Calculated properties

We ran HSE on Cu2S [#166] and found that its computed minimum direct band gap is 2.02 eV and its computed Eg^SOC is 1.92 eV. As measured, Cu2S (phase not stated) has a band gap of 1.2 eV. As measured, Cu2S (γ) has a smallest direct gap of 1.7 eV (film, 300 K, transmission and reflection).
We ran r²SCAN on Pd2HfSb [#123] and found that its number of electrons in occupied 5p states per Sb atom is 3.4 and its centre of gravity of the occupied Sb 5p states with respect to the Fermi energy is -3.88 eV.
When MnGa2Br2Cl6 [#12] is calculated with r2SCAN+U+rVV10 shifted to the HSE06 gap, the long-wavelength index of refraction is 1.78, the electronic dielectric constant is 3.15, the n at 589 nm is 1.81, the optical birefringence (λ → ∞) is 0.096, the double refraction for 589 nm light is 0.105 and the Abbe's number is 36.
When LaY2Pt [#62] is calculated with r²SCAN, the average Bader volume of La is 29.9 Å^3, the average Bader volume of Y is 25.1 Å^3 and the average Bader volume of Pt is 38.8 Å^3.
When KLiCoCl4 [#11] is calculated with r2SCAN+U+rVV10, the magnetic moment is 0.00 μ_B/atom.
When Cs2ScW3O12 [#166] is calculated with r²SCAN, the V/N is 15.8 Å^3/atom.
When nickelbischofite (NiCl2·6H2O) is calculated with r2SCAN+U+rVV10, the absolute value of eQV_zz/h at the chlorine nucleus is 12.6 MHz and the highest NQR transition frequency for Cl is 6.29 MHz.
We ran r²SCAN on Zr2AlC MAX phase [P63/mmc] and found that its elastic tensor component C11 is 275 GPa, its elastic tensor component C12 is 65.5 GPa, its elastic tensor component C13 is 66.3 GPa, its elastic tensor component C33 is 241 GPa and its elastic tensor component C44 is 94.2 GPa.